SrRuO3 in I4/mcm, +1.5% biaxial strain in the (001) plane, other dimensions held; PET-OMat-S (machine-learned potential); elastic strain energy: 5.765 meV atom⁻¹; mean in-plane normal stress in the tension-positive convention: 4.778 GPa